crystal & system & theory & interatomic distance d_Be–O from the defect Be, averaged over 3 adjacent O atoms [Å] \\
\hline
monoclinic gallium sesquioxide & beryllium on the gallium site neighboring tin on the gallium site, charge 0, at a 4-fold site of Ga and a 6-fold site of Ga, Cs symmetry & PBEsol at r²SCAN's lattice & 1.647 \\
alpha-aluminum(III) oxide & beryllium on the aluminum site, C3-symmetric defect with net charge -1 & HSE06 at r²SCAN's lattice & 1.623 \\